First-principles data

Q: What does RPBE give for Cl at the Σ5 (310)[001] symmetric tilt grain boundary in fcc Rh (1.09 solute atoms per nm²) (remark: the same calculation in r2SCAN missed its lab check)?
A: The lowest segregation energy E$_{seg}$,min with respect to the most stable solute site in bulk Rh (negative if bound) is -1.46 eV.